First-principles data

crystal  symmetry  case  functional  remark  result
trigonal Cu$_{2}$FeSSe$_{2}$  P3m1  +1% [11$\bar{2}$0] uniaxial strain  DFT (PBEsol)  -  total magnetic moment per atom 0.30 μB per atom
orthorhombic Ga$_{2}$AlN$_{3}$  Imm2  +2% [010] uniaxial strain  r2SCAN meta-GGA  -  frequency of the lowest Γ-point optical mode (negative values denote imaginary frequencies) 183.2 cm-1; direction-averaged optical dielectric constant 5.045; orientationally averaged refractive index in the long-wavelength limit 2.246
trigonal SnHf$_{3}$O$_{8}$  P3m1  -0.8% biaxial strain parallel to (0001)  SevenNet-0 (machine-learned potential)  -  E$_{strained}$ − E$_{unstrained}$ 0.945 meV/atom; mean in-plane normal stress in the tension-positive convention -0.625 GPa
cubic perovskite lead metastannate  Pm$\bar{3}$m  -  DFT (PBE)  without LO-TO splitting  top zone-centre optical mode 636 cm-1
Ta2VN3  P-6  -1.5% biaxial strain in the (0001) plane  DFT (PBEsol)  doubtful  density of electronic states g(E) within roughly 0.2 eV on either side of the Fermi level 0.181 states/eV per atom
tetragonal NaLiCu$_{2}$Se$_{2}$  P4mm  +3% uniaxial deformation along [001], cell otherwise fixed  PW91  -  E$_{strained}$ − E$_{unstrained}$ 1.106 meV/atom; uniaxial tensile stress (negative in compression) 0.743 GPa
In3Al  P4/mmm  -  DFT (PBE)  -  density of electronic states g(E) within roughly 0.2 eV on either side of the Fermi level 0.481 states/eV per atom; mean Fermi speed 9.820 10⁵ m/s
orthorhombic Rb$_{2}$PbO$_{3}$  Cmc2$_{1}$  -3% biaxial strain parallel to (001)  PET-MAD-S 1.6 (machine-learned potential)  -  E$_{strained}$ − E$_{unstrained}$ 11.31 meV/atom; mean in-plane normal stress in the tension-positive convention -3.091 GPa